{"formula": "MgPt2Sb2Zr", "sg": "I-42d", "xc": "r2SCAN meta-GGA", "nearest-neighbour bond length d(Zr–Pt) [Å]": 2.71, "nearest-neighbour bond length d(Pt–Sb) [Å]": 2.75, "nearest-neighbour bond length d(Mg–Pt) [Å]": 2.79}
{"formula": "Ca3InPt3", "sg": "Cmcm", "xc": "r2SCAN meta-GGA", "wavelength of the reflectance dip [nm]": 490, "reflectance at the dip [%]": 38}
{"formula": "Ga2Pt3Sb", "sg": "Cmcm", "xc": "r2SCAN meta-GGA", "EFG tensor eigenvalue V_zz for Ga [×10²¹ V/m²]": 3.06, "η of the EFG at Ga": 0.75, "modulus of the gallium nuclear quadrupole coupling e²Qq/h [MHz]": 12.7, "highest nuclear quadrupole resonance frequency of gallium [MHz]": 6.90, "EFG tensor eigenvalue V_zz for Sb [×10²¹ V/m²]": -3.52, "η of the EFG at Sb": 0.86}
{"formula": "Pr4(SeO3)2(SeO4)F6", "sg": "C2/c", "xc": "r2SCAN shifted to the HSE06 gap", "refractive index at 589 nm for light polarized at 7° to a": 1.74, "index of refraction for b-polarized light (589 nm)": 1.81, "refractive index at 589 nm nearly normal to the ab plane": 1.83}
{"formula": "BaGa2Ir2", "sg": "I4/mmm", "xc": "r2SCAN meta-GGA", "average Bader volume of Ba [Å3]": 24.1, "average Bader volume of Ir [Å3]": 23.1, "average Bader volume of Ga [Å3]": 16.2}
{"formula": "HfZrAuN", "sg": "Cmcm", "xc": "r2SCAN meta-GGA", "remark": "metallic, and in good metals electrons carry most of the heat", "B/G": 2.08, "longitudinal sound velocity v_L [km/s]": 4.93, "shear wave velocity [km/s]": 2.67, "average sound velocity [km/s]": 2.98, "Debye temperature [K]": 353, "minimal lattice thermal conductivity (k_min) [W/m·K]": 0.91}
{"formula": "K2Mg5Pb3", "sg": "I4/mmm", "xc": "r2SCAN meta-GGA", "DOS at the Fermi level (SOC included) [per eV per atom]": 0.17}
{"formula": "Tutton salt Tl2Cu(SO4)2·6H2O", "xc": "r2SCAN shifted to the HSE06 gap", "direct absorption onset at α = 1 μm⁻¹ [eV]": 5.30, "theoretical onset energy in excess of the band gap E_g [eV]": 0.97, "direct absorption onset at α = 10 μm⁻¹ [eV]": 8.39, "589 nm absorption coefficient due to k-conserving transitions [per μm]": 0.00, "theoretical maximum power conversion efficiency of a 0.5 μm thick solar cell from direct absorption [%]": 0.0}